According to r2SCAN + spin-orbit coupling, conduction electrons in C₈H₇CuO₂S in Pc (remark: The undoped crystal's own electrons and holes change the coefficient by 10 μV/K or more up to 10¹⁸ per cm³ at 900 K, and the second set's often at heavier doping and lower temperature too. Those values hang on the gap, and on giving electrons and holes the same relaxation time. r2SCAN usually makes a gap too narrow. HSE06 gives these bands a gap of 2.22 eV) has a thermopower S with 1e+18 carriers/cm³ at 300 K of -505 μV K⁻¹, a thermopower S with 1e+19 carriers/cm³ at 300 K of -307 μV K⁻¹, a thermopower S with 1e+20 carriers/cm³ at 300 K of -116 μV K⁻¹ and a thermopower S with 1e+21 carriers/cm³ at 300 K of -40 μV K⁻¹. According to r²SCAN, CaO₆RhSr₂ in P2₁/c (at 300 K) has a lattice thermal conductivity (κ_l) along [100] of 2.3 W/(m K), a lattice thermal conductivity along the b axis of 2.2 W/(m K) and a c-axis phonon thermal conductivity k_ph of 2.6 W/(m K). At the r2SCAN + spin-orbit coupling level, p-type conduction in Mg(H₂PO₄)₂·2H₂O in P2₁/c (remark: The holes are so heavy that they may hop rather than move in bands, which the calculation assumes) shows a thermopower S with 1e+18 carriers/cm³ at 600 K of 830 μV K⁻¹, a thermopower S with 1e+19 carriers/cm³ at 600 K of 632 μV K⁻¹, a thermopower S with 1e+20 carriers/cm³ at 600 K of 433 μV K⁻¹ and a thermopower S with 1e+21 carriers/cm³ at 600 K of 232 μV K⁻¹. At the r2SCAN + spin-orbit coupling level, conduction electrons in BaCaGeS₄ in P2₁/m shows a thermopower S with 1e+18 carriers/cm³ at 600 K of -650 μV K⁻¹, a thermopower S with 1e+19 carriers/cm³ at 600 K of -453 μV K⁻¹, a thermopower S with 1e+20 carriers/cm³ at 600 K of -266 μV K⁻¹ and a thermopower S with 1e+21 carriers/cm³ at 600 K of -110 μV K⁻¹. At the r²SCAN level, the O 1s XPS peak of Al₂Ge₂O₇ in C2/c (reference: IrO2, in space group 136) shows a binding energy below the valence band edge of 529.07 eV, a ΔBE of -0.93 eV, an initial-state BE shift of -3.50 eV and a core-level shift due to final-state effects of 2.57 eV. At the HSE06 + spin-orbit coupling level, p-type conduction in BaSSe₂ in P4̄2₁m shows a thermopower S with 1e+18 carriers/cm³ at 300 K of 587 μV K⁻¹, a thermopower S with 1e+19 carriers/cm³ at 300 K of 394 μV K⁻¹, a thermopower S with 1e+20 carriers/cm³ at 300 K of 235 μV K⁻¹ and a thermopower S with 1e+21 carriers/cm³ at 300 K of 138 μV K⁻¹. According to r2SCAN+rVV10, BeCrCsSe₃ in Cmcm (at 300 K) has a median group speed of heat-carrying modes in the direction of poorest heat conduction of 1.6 km s⁻¹ and a median phonon scattering time for heat-carrying modes in the direction of poorest heat conduction of 21 ps. At the r2SCAN+rVV10 and r2SCAN level, AsCaRb in P4/nmm shows an electron–LO-phonon coupling constant α_e of 1.51, a polaronic binding energy of a conduction electron of 25 meV, a conduction-band polaron mass of 0.34 m_0, a Fröhlich α (holes) of 4.31, a hole polaron stabilization energy of 75 meV and an effective LO phonon energy ħω_LO of 16 meV. At the r2SCAN+rVV10 level, CeK₂Se₄Sr in P2/m (at 600 K) shows a lattice thermal conductivity (κ_l) along [100] of 1.7 W/(m K), a lattice thermal conductivity along the b axis of 2.1 W/(m K) and a c-axis phonon thermal conductivity k_ph of 1.0 W/(m K). At the r²SCAN level, FeNb₂PdSn₂ in I4̄2d shows a stiffness matrix element C11 of 256 GPa, a stiffness matrix element C12 of 116 GPa, a stiffness matrix element C13 of 109 GPa, a stiffness matrix element C33 of 265 GPa, a stiffness matrix element C44 of 67.7 GPa and a stiffness matrix element C66 of 58.5 GPa. At the r2SCAN+U and HSE06 level, Al₇Bi₄FeO₁₈ in P2 shows a k²_max (thickness-shear mode) of 0.0 %, a largest thin-film piezoelectric coefficient e_31,f of 0.06 C m⁻² and an energy-harvesting figure of merit FOM_max of 0.04 GPa. At the r2SCAN+rVV10 level, La2ZnS4 in Pnma shows a 1D u_rms(La) at 298 K of 0.111 Å, a 1D u_rms(Zn) at 298 K of 0.122 Å and a 1D u_rms(S) at 298 K of 0.114 Å. According to r2SCAN+rVV10, Cd₂CuGaSe₄ in I4̄2m has an rms displacement of Se along c at 298 K of 0.110 Å and a u_rms of Se perpendicular to c at 298 K of 0.112 Å. According to r²SCAN, Al₁₄Ca₁₁O₃₂ in C2 (remark: signs depend on the cell's orientation) has a piezoelectric stress constant (e34) of -0.19 C m⁻² and a piezoelectric stress constant (e36) of -0.01 C m⁻². According to HSE06 + spin-orbit coupling, AsIn₃Se₃ in Pmn2₁ has an intrinsic S at 600 K of -636 μV K⁻¹ and an intrinsic S at 900 K of -435 μV K⁻¹. At the r2SCAN+rVV10 and HSE06 level, Br₆K₂Os in I4/mmm (remark: has imaginary modes) shows an electronic dielectric constant of 3.94, an index of refraction of 1.99, a birefringence of 0.090, an electronic zero-frequency reflectivity R(0) of 0.109, an electronic dipole polarizability of 31.7 Å³ per formula unit and a highest polar LO phonon frequency of 250 1/cm.